{"formula": "Ga2Ta4C", "case": "slab model of the (100) surface, about 7 Å thick, orientation given in the ordered crystal's axes, with zirconium in place of the outermost tantalum", "xc": "rMS-RPBEl", "electronic density of states near the Fermi level (within about 0.2 eV) [states/eV per atom]": 0.690}
{"formula": "Ni2MoSi2", "sg": "P4/mbm, tetragonal", "xc": "HISS", "electronic density of states near the Fermi level (within about 0.2 eV) [states/eV per atom]": 0.092}